Computed values

compound	space group	case	method	remark	vertical excitation energy from the defect level to the CBM, initial charge state +2 [eV]
anatase TiO2	I41/amd	N on O's site, net spin 2 μB at charge +3 and 1 μB at charge +2, in a metastable form at charge +2	DFT (r2SCAN)	one charge is never the lowest (negative U); such energies were too low in their lab check	2.31